DFT results

With r2SCAN meta-GGA, we obtain for the potassium silver niobium oxide K2AgNbO4 (Amm2) a maximum electromechanical coupling coefficient k_t² of 46.4 %, a maximum longitudinal piezoelectric strain coefficient of 135.2 pC/N, a maximum longitudinal piezoelectric constant e_33 of 4.93 C/m², a highest e31,f of a substrate-clamped film of 6.68 C/m², a largest g_33 over all crystal orientations of 127.5 mV m/N and a maximum energy harvesting figure of merit e31,f²/ε of 51.9 GPa.